First-principles data

Within CAM-B3LYP, I6K2NaU (space group Fm-3m, cubic) is found to have a net magnetization of 0.3 μ_B/atom. Within r2SCAN+SOC, Ge6MoZr2 (space group C222, orthorhombic) is found to have an average volume per atom of 17 Å^3/atom.